Computed values

With HSE06, we obtain for orthorhombic nickel monoboride (NiB) [Cmcm] (uniaxial [010] strain of -1.5%) (remark: without LO-TO splitting) a highest zone-center phonon frequency of 805 cm⁻¹.
With LDA, we obtain for Al4NP2As [Pmm2] (-1% uniaxial strain along [001]) a calculated band gap of 0.82 eV.
With r2SCAN, we obtain for tetragonal Cd2CuTi2Zr [I4/mmm] (same cell size and shape as ZrTi2CuIn2) a net magnetic moment of 0.50 μB per atom.
With PBEsol, we obtain for rhombohedral Sn4NiCo [R-3m] a density of states within about 0.2 eV of the Fermi level of 0.402 states/eV per atom, a shear modulus (Hill average) of 44.81 GPa, a Young's modulus (Hill average) of 117.2 GPa, an elastic constant C11 of 158.2 GPa, an elastic constant C12 of 71.71 GPa and an elastic constant C13 of 75.06 GPa.
With LDA, we obtain for monoclinic CdSbO2F [P21/m] (+1% (100) biaxial strain) an energy relative to the unstrained cell of 1.325 meV/atom and a mean in-plane stress, positive in tension of 1.391 GPa.
Calculations on cubic Zn3HgS4 [P-43m] with MS2 yield a volume of 21.1 Å³ per atom.
Calculations on cubic Cu3Ir [Pm-3m] with r2SCAN yield a volume of 12.2 Å³ per atom.
Calculations on rhombohedral InCsBr2 [R-3m] (+0.75% (0001) biaxial strain) with HSE06 yield a volume of 43.6 Å³ per atom.
Calculations on orthorhombic Ga4P3Sb [Amm2] with WC yield a volume of 22.5 Å³ per atom.
With PET-OMat-S (machine-learned potential), we obtain for tetragonal tetrapalladium sulfide (Pd4S) [P-421c] (ε = +3.6% along [100], all other strain components zero) an energy relative to the unstrained cell of 11.20 meV/atom and a uniaxial stress, positive in tension of 6.184 GPa.
Calculations on trigonal In3Pd2 [P-3m1] (-1.6% (0001) biaxial strain) with r2SCAN (remark: doubtful: the k-mesh, or the interpolation on it, may be too coarse) yield a lattice constant a of 4.475 Å, a lattice constant c of 5.649 Å, a shortest distance from In to its first shell of neighbours of 2.724 Å and a strain normal to the (0001) plane of 1.343 %. When unstrained In3Pd2 (D5_13, P-3m1) is measured, a = 4.52, c = 5.49 Å.
Calculations on trigonal YKTe2 [P-3m1] with PBEsol yield a formation energy of -1.38 eV per atom.
With r2SCAN, we obtain for monoclinic CuMgKS2 [P2/c] a calculated smallest direct gap of 2.807 eV.
Calculations on Hg4S2SeTe [Cm] with MACE-MPA-0 (machine-learned potential) (remark: without LO-TO splitting) yield a highest zone-center phonon frequency of 224 cm⁻¹.
Calculations on hexagonal Al3NiIr2Ti3 [P-62m] (+3% (0001) biaxial strain) with BEEF-vdW yield a density of states within about 0.2 eV of the Fermi level of 0.567 states/eV per atom, an energy relative to the unstrained cell of 24.25 meV/atom and a mean in-plane stress, positive in tension of 8.330 GPa.
With PBEsol+SOC, we obtain for tetragonal Ru2CaSb2 [I4/mmm] a density of states within about 0.2 eV of the Fermi level of 0.367 states/eV per atom.
With LDA, we obtain for orthorhombic carbon subsulfide (C3S2) [Cmce] (external pressure of 2 GPa) (remark: without LO-TO splitting) a highest zone-center phonon frequency of 2165 cm⁻¹.
Calculations on Sr2IrAgC [P4/mmm] with MS0 yield a density of states within about 0.2 eV of the Fermi level of 0.351 states/eV per atom.
Calculations on Ti3Nb3Au2 [R32] with PET-MAD-S 1.6 (machine-learned potential) yield a volume of 17.1 Å³ per atom.
Calculations on TaVW2 [P2/m] with SevenNet-0 (machine-learned potential) yield a shear modulus (Hill average) of 45.01 GPa, a Young's modulus (Hill average) of 127.3 GPa, a Poisson's ratio (Hill average) of 0.414, a longitudinal speed of sound in a polycrystal of 4.451 km/s, a transverse speed of sound in a polycrystal of 1.705 km/s and an elastic Debye temperature of 228.1 K.
With r2SCAN+D3(BJ)-ATM, we obtain for tetragonal Cu2LuLaO2Te2 [P4mm] a static dielectric constant of 19.8.
Calculations on trigonal Be4Cd2S3Se3 [P3m1] with PBEsol yield a lowest optical phonon at the zone centre (negative if imaginary) of 34.10 cm⁻¹.
With HSE06, we obtain for tetragonal AgLiCu2Y4C2 [I4/mmm] a volume of 19.2 Å³ per atom.
Calculations on LiNi2P2 [I4/mmm] (+3% biaxial strain in the (001) plane) with SG4 yield a lowest optical phonon at the zone centre (negative if imaginary) of 139.7 cm⁻¹.
Calculations on cubic NiPtV6 [Pm-3] with HSE12 yield a calculated band gap of 0.00 eV.
With PBEsol, we obtain for La2S3 [P-3m1] a calculated smallest direct gap of 2.113 eV. As measured, La2S3 (γ, Th3P4-defect structure, I-43d) has an optical gap of 2.9 eV.
With r2SCAN, we obtain for rhombohedral SnGeSSe [R3m] (+3% (0001) biaxial strain) a lattice constant a of 4.100 Å, a lattice constant c of 20.52 Å, a density of 5.042 g/cm³, a mean distance to the nearest neighbour of 2.719 Å, a shortest distance from Ge to its first shell of neighbours of 2.702 Å and a longest distance from Ge to its first shell of neighbours of 3.053 Å.
Calculations on orthorhombic PtAgWV [Pmmm] with HSE12s yield a volume of 15.0 Å³ per atom.
Calculations on rhombohedral AgGeP [R3m] with LDA yield a mean electron effective mass of 0.17 electron masses.
Calculations on orthorhombic CdBeO2 [Pmn21] with HSE06 yield a volume of 10.3 Å³ per atom.
Calculations on tetragonal SnNbHf2 [P4/mmm] with SCAN+rVV10 yield a density of states within about 0.2 eV of the Fermi level of 0.639 states/eV per atom and a mean Fermi velocity of 4.223 10⁵ m/s.
With optB88-vdW, we obtain for monoclinic Bi3Sr6IBr2 [C2/m] a volume of 39.7 Å³ per atom.